| Compound | Case | Functional | Remark | Result |
|---|---|---|---|---|
| Ir(acac)(CO)2(a) → Ir(acac)(CO)(a) + CO(a) over Ir(211) carrying a preadsorbed Al layer of 4.4 per nm² | 1.82 nm² cell, acac: acetylacetonate | harmonic transition-state theory on optB88-vdW//rev-vdW-DF2 | the same calculation in rev-vdW-DF2 missed its lab check on clean surfaces' barriers; only an estimate, as no saddle converged; may be too fast, as any rise to the separated fragments isn't counted | log10 γ at 300 °C, γ = reaction probability per gas-surface collision 0.0 |
| the reaction CH3CH2I* → CH3CHI* + H* on Ru(0001) precovered with 1.9 chd per nm² | 1.59 nm² cell, chd: 1,3-cyclohexadiene | harmonic transition-state theory on optB88-vdW//rev-vdW-DF2 | the same calculation in rev-vdW-DF2 missed its lab check on clean surfaces' barriers; any barrier to entering the layer is left out; only an estimate, as no saddle converged; further bonds break past the saddle | log10(sr) at 300 °C, with sr the reactive sticking coefficient without blocking by the layer -3.9 |